| formula | space group | theory | total magnetic moment per atom [Bohr magnetons per atom] |
|---|---|---|---|
| BaMgSb | P4/nmm | r2SCAN+rVV10 | 0.3 |